Computed values

formula & symmetry & functional & result \\
\hline
AlAsO4 & Cmmm & r²SCAN & total magnetic moment per atom 0.00 μ_B/atom \\
Ba$_{4}$Pd$_{9}$Ag$_{4}$H$_{2}$ & #166 & r²SCAN & calculated energy band gap 0.00 eV \\
PbThF$_{8}$ & #2 & r2SCAN+rVV10 & total magnetic moment per atom 0.00 μ_B/atom \\
β-magnesium sulfate & - & DD-r2SCANH & calculated energy band gap 10.62 eV \\
ordered Mg$_{0.5}$Zn$_{0.5}$O & #152 & r2SCAN+rVV10 & total magnetic moment per atom 0.00 μ_B/atom \\
ThRhP & #194 & r²SCAN & formation energy per atom -1.45 eV atom⁻¹ \\
NaLi$_{2}$Au$_{2}$ & #127 & LDA & total magnetic moment per atom 0.00 μ_B/atom \\
lutetium oxyhydroxide & #11 & r²SCAN & hydrogenic donor binding energy 35.57 meV; donor Bohr radius 13.1 Å; static relative permittivity ε$_{r}$ screening a point charge 15.5 \\